First-principles data

β-Si3N4(0001) with 6.0 NH2 and 6.0 NH per nm², reaction N-Hf(NH2)(NEtMe)2* + NH3 → N-Hf(NH2)2(NEtMe)* + HNEtMe (co-reactant's ligand exchange; following N-H* + Hf(NEtMe)4 → N-Hf(NEtMe)3* + HNEtMe and then N-Hf(NEtMe)3* + NH3 → N-Hf(NH2)(NEtMe)2* + HNEtMe; the grafted Hf is bonded to one NH and one NH2 of the surface), 1.50 nm² cell; transition-state theory on HSE06-D3(BJ)//r2SCAN+rVV10 (remark: r2SCAN+rVV10 missed its lab check on barriers; the products lie above the transition state); log k (base 10, s⁻¹) referenced to the adsorbed state, T = 300 °C 5.9; log k (base 10, s⁻¹) referenced to the adsorbed state, T = 400 °C 6.9
amorphous SiO2 surface bearing 1.4 free OH groups per square nanometer, etch step (*O)3Si(OH) + HF(g) + HF(g) → (*O)3SiF + HF(g) + H2O(g) (HF replacing OH, with a second HF as the proton's relay), scission of the 1.62 Å bond at the Si with starting Si-O bonds of 1.62, 1.63, 1.65 and 1.66 Å, in-plane cell area 1.45 nm²; transition-state theory on HSE06-D3(BJ)//r2SCAN+rVV10 (remark: r2SCAN+rVV10 missed its lab check on barriers; a higher saddle may lie on the way; one patch of a glass that a learned potential made; one site of one small amorphous model; the surface is metastable, as it has a lower form); decadic logarithm of the barrier-crossing rate constant in s⁻¹ from the adsorbed state at 25 °C -5.2; decadic logarithm of the barrier-crossing rate constant in s⁻¹ from the adsorbed state at 250 °C 3.0; decadic logarithm of the barrier-crossing rate constant in s⁻¹ from the adsorbed state at 600 °C 7.4
otherwise clean Si(001)-2×1 at ε∥ = +3.0%, reaction GeH3* → GeH2* + H* (decomposition of an adsorbed fragment; the group's H moves to a surface Si atom that is two bonds from its site, and its Ge atom bonds to a surface Si atom that is bonded to its site) at the two atoms of one dimer (Si-GeH3 and Si-H), surface cell area 2.51 nm²; transition-state theory on HSE06-D3(BJ)//r2SCAN+rVV10 (remark: r2SCAN+rVV10 missed its lab check on barriers; a bare dimer is flat rather than buckled in some state; on this stretched face a flat dimer may be lower; the path was followed in a higher electronic state); log10(k/s⁻¹) at 400 °C 7.3; log10(k/s⁻¹) at 600 °C 8.4; log10(k/s⁻¹) at 800 °C 9.1; log10(k/s⁻¹) at 1000 °C 9.6
otherwise chlorine-covered silicon (001)-(2×1) surface with SB steps in the rebonded configuration, reaction Br* + H* → HBr(g) (recombinative desorption) at two neighbouring rebonded atoms at a step's foot (Si-Br and Ge-H), surface cell area 4.73 nm²; transition-state theory on HSE06-D3(BJ)//r2SCAN+rVV10 with a CCSD(T) cluster correction (remark: r2SCAN+rVV10 missed its lab check on barriers; the products lie above the transition state; the saddle may be that of another motion); log10(k/s⁻¹) at 400 °C -4.3; log10(k/s⁻¹) at 600 °C -0.1; log10(k/s⁻¹) at 800 °C 2.6; log10(k/s⁻¹) at 1000 °C 4.4
H-terminated Si(001)-(2×1) with a subsurface P neighbour (one atom, just below the reaction site), reaction Si3H8(g) + H* → SiH3* + Si2H6(g) (exchange with a surface group; the molecule's Si atom gives one of its own H atoms to the leaving group, and takes the surface's) at a surface Si atom, surface cell area 2.36 nm²; transition-state theory on HSE06-D3(BJ)//r2SCAN+rVV10 (remark: not checked against measurements; its electronic state is in doubt; other bonds change too); log k (base 10, s⁻¹) referenced to the adsorbed state, T = 800 °C 6.0; log k (base 10, s⁻¹) referenced to the adsorbed state, T = 1000 °C 7.3
otherwise clean 2×1 surface of fully strained Si0.75Ge0.25(001) on Si, in-plane strain −1.0%, reaction H* + H* → H2(g) (recombinative desorption) at neighbouring atoms of two dimers in one row (Si-H and Ge-H), surface cell area 2.36 nm²; transition-state theory on rev-vdW-DF2//r2SCAN+rVV10 (remark: r2SCAN+rVV10 missed its lab check on barriers; one random arrangement of the alloy); log10(k/s⁻¹) at 400 °C 3.2; log10(k/s⁻¹) at 600 °C 5.5; log10(k/s⁻¹) at 800 °C 7.0; log10(k/s⁻¹) at 1000 °C 8.0
adsorbate-free Si(001)-(2×1), reaction Sn (adatom) + Si (top layer) → Sn (top layer) + Si (adatom) (an adatom's exchange into the top layer), surface cell area 2.36 nm²; transition-state theory on RPBE//r2SCAN+rVV10 (remark: not checked against measurements; a bare dimer is flat rather than buckled in some state; a structure isn't fully relaxed; its electronic state is in doubt); log10(k/s⁻¹) at 400 °C 3.8; log10(k/s⁻¹) at 600 °C 5.9; log10(k/s⁻¹) at 800 °C 7.2; log10(k/s⁻¹) at 1000 °C 8.1
amorphous InGaZnO4 with 6.9 OH per nm², reaction O-H* + O-AlMe(OiPr)* → (O)2Al(OiPr)* + CH4 (later ligand exchange; following O-H* + AlMe2(OiPr) → O-AlMe(OiPr)* + CH4; the grafted Al is bonded to two O of the surface), 1.16 nm² cell; transition-state theory on HSE06-D3(BJ)//r2SCAN+rVV10 (remark: r2SCAN+rVV10 missed its lab check on barriers; one patch of a glass that a learned potential made); log10(k/s⁻¹) at 100 °C -14.8; log10(k/s⁻¹) at 200 °C -9.0; log10(k/s⁻¹) at 300 °C -5.3; log10(k/s⁻¹) at 400 °C -2.6